crystal	space group	theory	remark	mixing energy relative to GeSiO4 and CSiO4 in the C2221 structure [meV per atom]
GeCSi2O8	C2	PBEsol	doubtful: it includes the strain energy of another functional's geometry	19.12